{"formula": "anatase cell of 8 TiO2 units in which indium replaces 1 of the titanium atoms and chlorine replaces 1 of the oxygen atoms", "case": "most stable of the configurations tested, unstressed P1 structure, axes as in ideal anatase with a ≤ b, single-domain constant-strain values at 0 K", "xc": "r²SCAN+rVV10 with PBEsol's Born charges and ε∞", "remark": "this method missed its lab check; functionals give different forms of the anatase cell; functionals disagree on how polar it is", "mean static permittivity": 22.8, "static permittivity along a": 31.6, "static permittivity along b": 17.1, "static permittivity along c": 19.5}